According to r²SCAN+rVV10, TaTeSe (space group P21/m) has a K_0 of 34 GPa.